Computed values

Compound; Space group; Case; Functional; Result
BaAl2Hf2O8; No. 147; lattice fixed to that of BaAl2Ti2O8; r2SCAN; "average distance from each atom to its closest neighbor 1.826 Å; avg. NN distance at the Hf site (4 neighbors) 1.927 Å"
delafossite InAgO2; -; under +1.12% shear between [1-100] and [11-20]; HSE06; "average distance from each atom to its closest neighbor 2.107 Å; shortest Ag–neighbor distance in the first coordination shell 2.083 Å; maximum distance from Ag to its first-shell neighbors 2.083 Å"